First-principles data

DFT (PBEsol) run on titanium tin nitride (Ti₃Sn₂N₅) [#12], (100) face, 15.0 Å thin film finished: electronic density of states near the Fermi level (within about 0.2 eV) = 0.230 states/eV per atom
PET-OMat-S (machine-learned potential) run on Ti-Au-Zn compound TiAu₃Zn₂ [#123], (110) face, 10.8 Å thin film finished: γ_surf = 1.00 J/m^2
HSE06 hybrid DFT run on copper zinc germanide (Cu₆Zn₅Ge) [#10], neutral Cu vacancy (next to 4 Cu, 2 Ge and 6 Zn), simulation box of 24 atoms finished: electronic density of states near the Fermi level (within about 0.4 eV) = 0.210 states/eV per atom
SevenNet-l3i5 (machine-learned potential) run on Nb-Mn-Fe compound Nb₈Mn₅Fe₃ [#221] finished: volume per atom = 14.4 Å³/atom
SG4 run on omega-Ti finished: electronic density of states near the Fermi level (within about 0.4 eV) = 1.186 states/eV per atom
PET-OMat-S (machine-learned potential) run on gallium aluminum phosphide (GaAl₂P₃) [#157] finished: formation energy from the elements = -0.55 eV atom⁻¹
r2SCAN meta-GGA run on Mg-Ni-In compound MgNi₂In [#123], neutral Ni vacancy, simulation box of 32 atoms finished: average displacement of first-nearest-neighbor atoms away from the defect site = -0.039 Å, largest displacement of a host atom = 0.083 Å
HSE06 hybrid DFT run on Pd-Ag compound Pd₁₃Ag₃ [#38], neutral Pd vacancy (site 4 of 7), 32-atom cell, Pd-rich growth conditions (remark: doubtful: it includes the strain energy of another functional's geometry) finished: E_form = 1.15 eV
r2SCAN meta-GGA run on Mg-Y-Ag compound MgY₃Ag₄ [#123] finished: a = 5.023 Å, lattice parameter c = 7.155 Å
r²SCAN+rVV10 run on lithium copper titanium sulfide (Li₂Cu₂TiS₄) [#121], (001) face, 11.2 Å thin film finished: ionization potential = 3.82 eV
HSE12 run on Zn₂OSe(110) surface [#122], 7.2 Å thin film finished: ionization potential = 6.53 eV
PET-OMat-S (machine-learned potential) run on Ti-Rh-Co-Sn compound TiRhCoSn [#216] (remark: not the ground state) finished: shear modulus (VRH average) = 67.37 GPa, E_VRH = 178.4 GPa, C11 = 233.5 GPa, C12 = 137.0 GPa, C44 = 84.28 GPa, Poisson's ratio (Voigt–Reuss–Hill average) = 0.324
r2SCAN meta-GGA run on full-Heusler LiIrGa₂ finished: electronic density of states near the Fermi level (within about 0.4 eV) = 0.389 states/eV per atom
DFT (PBEsol) run on titanium tantalum carbide (Ti₃Ta₂C₄) [#12], (001) face, 6.5 Å thin film finished: electronic density of states near the Fermi level (within about 0.2 eV) = 0.733 states/eV per atom
HSE06 hybrid DFT run on BaZn2Sb2 [P4/nmm], (100) surface, 12.6 Å film (remark: doubtful) finished: electronic density of states near the Fermi level (within about 0.2 eV) = 0.292 states/eV per atom
r2SCAN meta-GGA run on magnesium manganese iodide (Mg₂MnI₆), neutral I vacancy in a sheet, simulation box of 36 atoms finished: thickness d from the bottommost to the topmost atom = 3.479 Å, average displacement of first-nearest-neighbor atoms away from the defect site = 0.363 Å, largest displacement of a host atom = 0.367 Å